Computed values

Formula & System & Functional & Remark & Result \\
\hline
a-In–Ga–Zn–O with cation ratio In:Ga:Zn = 5:1:6 & In atom (neighbours O at 2.02, 2.06, 2.14, 2.17 and 2.19 Å; nearest metal Ga at 3.07 Å; 2.64 Å from the defect) at an O vacancy (charge +1; the missing O was bonded to 1 In, 1 Ga and 2 Zn; nearest metals Ga at 1.7 Å, Zn at 1.8 Å, Zn at 2.0 Å, In at 2.6 Å and Zn at 3.3 Å) & HSE06 on r2SCAN geometries & a learned potential made the glass; this form is never the stable one in HSE06 & net s spin on the atom (in its PAW sphere) -0.002 electrons; net p spin on the atom (in its PAW sphere) -0.001 electrons; net d spin on the atom (in its PAW sphere) 0.002 electrons \\
decomposition of SiCl$_{3}$OCH(CH$_{3}$)$_{2}$* into SiCl$_{2}$OCH(CH$_{3}$)$_{2}$* and Cl* over Si/Ti-terminated TiSi$_{2}$(131) in the C54 phase (lattice constants ordered a < b < c) & - & rev-vdW-DF2 & this method missed its lab check & activation barrier from the adsorbed reactant 0.11 eV; energy of the transition state relative to the gas-phase reactant -1.08 eV \\
bare copper(111) & H2 adsorbed on a full inhibitor layer of ethanol (bound by EtOH → C2H5O* + ½ H2; 4.7 per nm²), A = 1.48 nm², P = 10 Pa & transition-state theory on r2SCAN+rVV10 & this method missed its lab check on layers' densities and losses & log10 of the equilibrium fractional coverage by the intact molecule, ignoring reactions (250 °C) -7.3 \\
SiI$_{3}$CH$_{2}$CHCH$_{2}$* on Ni/Si-terminated NiSi(111) & - & rev-vdW-DF2 & this method missed its lab check on binding energies & harmonic free energy of adsorption at 10 Pa (200 °C) -0.31 eV; harmonic free energy of adsorption at 10 Pa (300 °C) 0.02 eV; harmonic free energy of adsorption at 10 Pa (400 °C) 0.35 eV \\
a-InZnO (In:Zn = 1:1) & O atom (bonded to 1 In and 3 Zn; 2.82 Å from the defect) at interstitial H (charge -1; as H on metal; nearest metals Zn at 1.7 Å, Zn at 1.8 Å, In at 2.2 Å, Zn at 3.3 Å and Zn at 3.3 Å) & r²SCAN & not checked against measurements; a learned potential made the glass; usually not the lowest form at this charge; includes a lasting rearrangement of the glass; without the cell's charged background, about 0.2 eV higher per unit of positive charge; with the core hole its sign may differ & initial-state O 1s binding-energy shift (relative to its element's mean in the defect-free film) -0.08 eV; initial-state O 1s binding-energy shift (relative to the same atom without the defect) -0.10 eV \\
CH$_{2}$NCH* → CH$_{2}$N* + CH* on Al-terminated θ-CuAl$_{2}$(001) & - & rev-vdW-DF2 & not checked against measurements & reaction energy (each species adsorbed separately) -0.79 eV \\
a-In–Ga–Zn–O with cation ratio In:Ga:Zn = 1:3:6 & O atom (neighbours Ga at 1.82 Å (which has 4 O), Ga at 1.84 Å (4 O), Zn at 2.12 Å (4 O); 2.24 Å from the defect) at an O vacancy (charge +2; the missing O was bonded to 1 Ga and 3 Zn; nearest metals Zn at 1.9 Å, Zn at 2.4 Å, Ga at 2.8 Å, Zn at 3.0 Å and Zn at 3.1 Å), broadened by 1 eV, energy scale aligned to the experimental peak of ZnO & r2SCAN with a full core hole & such values missed their lab check; a learned potential made the glass & onset of the O K-edge absorption (where the cross-section reaches 0.25 Mb) 532.28 eV; centroid of the O K-edge absorption (over 528 to 548 eV) 538.67 eV; peak energy of the O K-edge absorption (1st of 3 peaks) 534.4 eV; peak energy of the O K-edge absorption (2nd of 3 peaks) 537.1 eV; peak energy of the O K-edge absorption (3rd of 3 peaks) 538.3 eV \\
Cu2O(100) with 5.6 bridging OH per nm² (a model of copper's native oxide) & reaction Hf(OiPr)4 → Hf(OiPr)3* + OiPr* (with further changes of bonds; Hf(OiPr)4 = tetraisopropoxohafnium), 1.43 nm² cell, gas at 10 Pa & transition-state theory on HSE06-D3(BJ)//r2SCAN+rVV10 & r2SCAN+rVV10 missed its lab check on sticking probabilities; a lower path may exist; crowded by its periodic images; includes a rearrangement of the surface; other bonds change too; the product can fall back, so it assumes a further step that takes 1 s; with estimated vibrations & log10 of the net rate per site in s⁻¹, ignoring competing reactions (150 °C) 2.0; log10 of the net rate per site in s⁻¹, ignoring competing reactions (250 °C) -0.7; log10 of the net rate per site in s⁻¹, ignoring competing reactions (350 °C) -3.4; log10 of the net rate per site in s⁻¹, ignoring competing reactions (450 °C) -5.4 \\